crystal  case  theory  remark  result
the reaction hfac* + H2O* → Hhfac* + OH* on Ru(0001)  Hhfac: hexafluoroacetylacetone (enol), hfac: hexafluoroacetylacetonate  harmonic transition-state theory on r2SCAN+rVV10//rev-vdW-DF2  the same calculation in rev-vdW-DF2 missed its lab check on barriers; a lower minimum lies just before the saddle  log10 of the forward rate constant in s⁻¹ at 200 °C, per site at unit coverages 10.7; log10 of the forward rate constant in s⁻¹ at 300 °C, per site at unit coverages 10.8; log10 of the forward rate constant in s⁻¹ at 400 °C, per site at unit coverages 10.9
reaction Ir(CH3CH(CH2)CH3)F5* → Ir(CH3C(CH2)CH3)F5* + H* on Al/Ir-terminated IrAl(110)  -  harmonic transition-state theory on optB88-vdW//rev-vdW-DF2  the same calculation in rev-vdW-DF2 missed its lab check on barriers; a bond is so stretched that an adsorbate may be little more than its pieces  decadic logarithm of the forward rate coefficient in s⁻¹ at 200 °C 6.3; decadic logarithm of the forward rate coefficient in s⁻¹ at 300 °C 7.5; decadic logarithm of the forward rate coefficient in s⁻¹ at 400 °C 8.4
*Ir(CH2CHCH2)(CO)3 → *Ir(CH2CCH2)(CO)3 + *H over Ir(211)  -  harmonic transition-state theory on RPBE//rev-vdW-DF2  it probably has a faster way to split  decadic logarithm of the forward rate coefficient in s⁻¹ at 200 °C 13.0; decadic logarithm of the forward rate coefficient in s⁻¹ at 300 °C 13.1; decadic logarithm of the forward rate coefficient in s⁻¹ at 400 °C 13.1; log10(k_rev/s⁻¹) at 300 °C, per site at unit coverages 1.9; log10 of the probability of reaction per surface impingement from the gas at 300 °C 0.0
CH2CCH2* dissociation into CH2C* and CH2* on Cu(111)  -  harmonic transition-state theory on r2SCAN+rVV10//rev-vdW-DF2  the same calculation in rev-vdW-DF2 missed its lab check on barriers  decadic logarithm of the forward rate coefficient in s⁻¹ at 200 °C 0.8; decadic logarithm of the forward rate coefficient in s⁻¹ at 300 °C 3.0; decadic logarithm of the forward rate coefficient in s⁻¹ at 400 °C 4.5; log10(k_rev/s⁻¹) at 300 °C, per site at unit coverages 9.6; log10 of the probability of reaction per surface impingement from the gas at 300 °C -5.5
*(CH3)3CNH → *(CH3)3CN + *H over Mo(321)  -  harmonic transition-state theory on optB88-vdW//rev-vdW-DF2  the same calculation in rev-vdW-DF2 missed its lab check on barriers  decadic logarithm of the forward rate coefficient in s⁻¹ at 200 °C 4.8; decadic logarithm of the forward rate coefficient in s⁻¹ at 300 °C 6.2; decadic logarithm of the forward rate coefficient in s⁻¹ at 400 °C 7.3; log10(k_rev/s⁻¹) at 300 °C, per site at unit coverages 0.2
surface reaction Rh(acac)3(ads) → Rh(acac)2(ads) + acac(ads) on Rh(111) at an initial H coverage of 5.1 nm⁻²  1.57 nm² cell, acac: acetylacetonate  harmonic transition-state theory on RPBE//rev-vdW-DF2  DFT didn't follow the whole path; may be too fast, as any rise to the separated fragments isn't counted; the reactant is unbound in this method, so this means little  decadic logarithm of the forward rate coefficient in s⁻¹ at 200 °C 3.5; decadic logarithm of the forward rate coefficient in s⁻¹ at 300 °C 5.3; decadic logarithm of the forward rate coefficient in s⁻¹ at 400 °C 6.5
the reaction SiCl3OCH(CH2N(CH3)2)(CH3)* → dmap* + SiCl3* on Ni-terminated δ-Ni2Si(100) (axes b < a < c)  dmap: 1-dimethylamino-2-propoxide  harmonic transition-state theory on rev-vdW-DF2  this method missed its lab check on barriers; it probably has a faster way to split; DFT didn't follow the whole path  decadic logarithm of the forward rate coefficient in s⁻¹ at 200 °C 3.9; decadic logarithm of the forward rate coefficient in s⁻¹ at 300 °C 5.3; decadic logarithm of the forward rate coefficient in s⁻¹ at 400 °C 6.4; log10(k_rev/s⁻¹) at 300 °C, per site at unit coverages -1.4; log10 of the probability of reaction per surface impingement from the gas at 300 °C 0.0
the reaction Si3H8* → SiH3SiHSiH3* + H* on Si-terminated tetragonal MoSi2(112) precovered with 12.1 O per nm²  1.24 nm² cell  harmonic transition-state theory on rev-vdW-DF2  this method missed its lab check on clean surfaces' barriers; the surface itself rearranges; the layer has a lower arrangement that the search missed; may include a further rebuilding of the surface  decadic logarithm of the forward rate coefficient in s⁻¹ at 200 °C 0.0; decadic logarithm of the forward rate coefficient in s⁻¹ at 300 °C 2.2; decadic logarithm of the forward rate coefficient in s⁻¹ at 400 °C 3.8; log10(k_rev/s⁻¹) at 300 °C, per site at unit coverages 0.6
formation of MoCl4* and OH* from Mo(OH)Cl4* on the Mo/N-terminated (001) facet of β-phase Mo2N  -  harmonic transition-state theory on optB88-vdW//rev-vdW-DF2  the same calculation in rev-vdW-DF2 missed its lab check on barriers  decadic logarithm of the forward rate coefficient in s⁻¹ at 200 °C 4.4; decadic logarithm of the forward rate coefficient in s⁻¹ at 300 °C 5.9; decadic logarithm of the forward rate coefficient in s⁻¹ at 400 °C 7.0; log10(k_rev/s⁻¹) at 300 °C, per site at unit coverages 1.7
the reaction Cu(dmap)2* → Cu(CH3N(CH3)CH2CH(CH2)O)(dmap)* + H* on Al-terminated θ-CuAl2(001) precovered with 21.9 Cu per nm²  1.83 nm² cell, dmap: 1-dimethylamino-2-propoxide  harmonic transition-state theory on optB88-vdW//rev-vdW-DF2  the same calculation in rev-vdW-DF2 missed its lab check on clean surfaces' barriers; the surface itself rearranges; a bond is so stretched that an adsorbate may be little more than its pieces; the layer has a lower arrangement that the search missed; the barrier may be far too high, as the path may not begin at the reactant's lowest pose; the layer rearranges into a lower form than its reference; the layer is metastable; may be too fast, as any rise to the separated fragments isn't counted  decadic logarithm of the forward rate coefficient in s⁻¹ at 200 °C -6.7; decadic logarithm of the forward rate coefficient in s⁻¹ at 300 °C -3.3; decadic logarithm of the forward rate coefficient in s⁻¹ at 400 °C -0.9
surface reaction SiClI2_ads → SiClI_ads + I_ads on NiSi(111), Ni/Si termination  -  harmonic transition-state theory on rev-vdW-DF2  this method missed its lab check on barriers  decadic logarithm of the forward rate coefficient in s⁻¹ at 200 °C 12.0; decadic logarithm of the forward rate coefficient in s⁻¹ at 300 °C 12.1; decadic logarithm of the forward rate coefficient in s⁻¹ at 400 °C 12.2
reaction C2* → 2 C* on Al-terminated γ-TiAl(110)  -  harmonic transition-state theory on RPBE//rev-vdW-DF2  the saddle has no imaginary mode on a rigid slab; the surface itself rearranges; the barrier may be too low, as DFT didn't follow the whole path  decadic logarithm of the forward rate coefficient in s⁻¹ at 200 °C 2.9; decadic logarithm of the forward rate coefficient in s⁻¹ at 300 °C 4.6; decadic logarithm of the forward rate coefficient in s⁻¹ at 400 °C 5.8; log10(k_rev/s⁻¹) at 300 °C, per site at unit coverages 2.2
the reaction CCN* → CN* + C* on Al/Ni-terminated NiAl(110)  -  harmonic transition-state theory on RPBE//rev-vdW-DF2  -  decadic logarithm of the forward rate coefficient in s⁻¹ at 200 °C -2.3; decadic logarithm of the forward rate coefficient in s⁻¹ at 300 °C 0.4; decadic logarithm of the forward rate coefficient in s⁻¹ at 400 °C 2.3; log10(k_rev/s⁻¹) at 300 °C, per site at unit coverages 3.9
the reaction (Cp)* → cyclo[CCHCHCHCH]* + H* on Al-terminated Al3Ti(110)  -  harmonic transition-state theory on r2SCAN+rVV10//rev-vdW-DF2  the same calculation in rev-vdW-DF2 missed its lab check on barriers  decadic logarithm of the forward rate coefficient in s⁻¹ at 200 °C 3.8; decadic logarithm of the forward rate coefficient in s⁻¹ at 300 °C 5.3; decadic logarithm of the forward rate coefficient in s⁻¹ at 400 °C 6.4; log10(k_rev/s⁻¹) at 300 °C, per site at unit coverages 9.0
breakup of surface-bound SiCl2CH3 into surface-bound SiClCH3 and Cl fragments on (021)-oriented, Si-terminated C49 TiSi2 (crystal axes chosen so that a < c < b)  -  harmonic transition-state theory on r2SCAN+rVV10//rev-vdW-DF2  the same calculation in rev-vdW-DF2 missed its lab check on barriers; the saddle is mainly another motion than the bond's breaking  decadic logarithm of the forward rate coefficient in s⁻¹ at 200 °C 5.2; decadic logarithm of the forward rate coefficient in s⁻¹ at 300 °C 6.5; decadic logarithm of the forward rate coefficient in s⁻¹ at 400 °C 7.3; log10(k_rev/s⁻¹) at 300 °C, per site at unit coverages 1.7
the reaction Al(N(CH3)2)2(EtCp)* → Al(N(CH3)2)2* + (EtCp)* on Al-terminated RuAl(100)  -  harmonic transition-state theory on RPBE//rev-vdW-DF2  -  decadic logarithm of the forward rate coefficient in s⁻¹ at 200 °C 10.3; decadic logarithm of the forward rate coefficient in s⁻¹ at 300 °C 11.0; decadic logarithm of the forward rate coefficient in s⁻¹ at 400 °C 11.5; log10(k_rev/s⁻¹) at 300 °C, per site at unit coverages 6.7; log10 of the probability of reaction per surface impingement from the gas at 300 °C -2.8
Ta(NH2)Cl5* → Ta(HCl)(NH)Cl4* on the N-terminated ε-TaN(10-11) surface  -  harmonic transition-state theory on rev-vdW-DF2  this method missed its lab check on barriers; the barrier may be too low, as DFT didn't follow the whole path  decadic logarithm of the forward rate coefficient in s⁻¹ at 200 °C -4.1; decadic logarithm of the forward rate coefficient in s⁻¹ at 300 °C -0.9; decadic logarithm of the forward rate coefficient in s⁻¹ at 400 °C 1.3; base-10 logarithm of the reverse reaction rate constant in s⁻¹ at 300 °C 1.5
the reaction Nb(CH3)3Cl2* → Nb(CH3)2Cl2* + CH3* on Si-terminated NbSi2(10-12)  -  harmonic transition-state theory on RPBE//rev-vdW-DF2  the reactant is unbound in this method, so this means little  decadic logarithm of the forward rate coefficient in s⁻¹ at 200 °C 11.6; decadic logarithm of the forward rate coefficient in s⁻¹ at 300 °C 11.9; decadic logarithm of the forward rate coefficient in s⁻¹ at 400 °C 12.1
reaction Ru(CH3C(O)CC(CH3)O)(acac)* → Ru(acac)* + CH3C(O)CC(CH3)O* on Ru/Si-terminated CsCl-type RuSi(110)  acac: acetylacetonate  harmonic transition-state theory on rev-vdW-DF2  this method missed its lab check on barriers; the saddle has no imaginary mode on a rigid slab  decadic logarithm of the forward rate coefficient in s⁻¹ at 200 °C 2.5; decadic logarithm of the forward rate coefficient in s⁻¹ at 300 °C 4.5; decadic logarithm of the forward rate coefficient in s⁻¹ at 400 °C 5.9; log10(k_rev/s⁻¹) at 300 °C, per site at unit coverages 3.5
the reaction AlBrCl2* → AlBrCl* + Cl* on Al/Sc-terminated Al3Sc(111)  -  harmonic transition-state theory on r2SCAN+rVV10//rev-vdW-DF2  the same calculation in rev-vdW-DF2 missed its lab check on barriers  decadic logarithm of the forward rate coefficient in s⁻¹ at 200 °C 10.1; decadic logarithm of the forward rate coefficient in s⁻¹ at 300 °C 10.5; decadic logarithm of the forward rate coefficient in s⁻¹ at 400 °C 10.8; log10(k_rev/s⁻¹) at 300 °C, per site at unit coverages 9.3; log10 of the probability of reaction per surface impingement from the gas at 300 °C 0.0
CH2N* dissociation to HCN* + H* over Si-terminated HfSi(210) (lattice constants b < c < a)  -  harmonic transition-state theory on optB88-vdW//rev-vdW-DF2  the same calculation in rev-vdW-DF2 missed its lab check on barriers  decadic logarithm of the forward rate coefficient in s⁻¹ at 200 °C 2.0; decadic logarithm of the forward rate coefficient in s⁻¹ at 300 °C 4.0; decadic logarithm of the forward rate coefficient in s⁻¹ at 400 °C 5.4; log10(k_rev/s⁻¹) at 300 °C, per site at unit coverages 9.2
surface reaction SiCl2CH3(a) → CH3(a) + SiCl2(a) over Si-terminated IrSi(011) (axes b < a < c)  -  harmonic transition-state theory on rev-vdW-DF2  this method missed its lab check on barriers  decadic logarithm of the forward rate coefficient in s⁻¹ at 200 °C 2.8; decadic logarithm of the forward rate coefficient in s⁻¹ at 300 °C 4.5; decadic logarithm of the forward rate coefficient in s⁻¹ at 400 °C 5.7; log10(k_rev/s⁻¹) at 300 °C, per site at unit coverages 0.5
fragmentation of adsorbed SiBr2CH3 into CH3 and SiBr2 adspecies on Si-terminated TaSi2(10-12)  -  harmonic transition-state theory on rev-vdW-DF2  this method missed its lab check on barriers  decadic logarithm of the forward rate coefficient in s⁻¹ at 200 °C 3.0; decadic logarithm of the forward rate coefficient in s⁻¹ at 300 °C 4.7; decadic logarithm of the forward rate coefficient in s⁻¹ at 400 °C 5.8; log10(k_rev/s⁻¹) at 300 °C, per site at unit coverages 6.2
*N(CH3)3 → *CH3N(CH2)CH3 + *H over Co(0001)  -  harmonic transition-state theory on r2SCAN+rVV10//rev-vdW-DF2  the same calculation in rev-vdW-DF2 missed its lab check on barriers  decadic logarithm of the forward rate coefficient in s⁻¹ at 200 °C 3.9; decadic logarithm of the forward rate coefficient in s⁻¹ at 300 °C 5.4; decadic logarithm of the forward rate coefficient in s⁻¹ at 400 °C 6.5; log10(k_rev/s⁻¹) at 300 °C, per site at unit coverages 3.2; log10 of the probability of reaction per surface impingement from the gas at 300 °C -1.4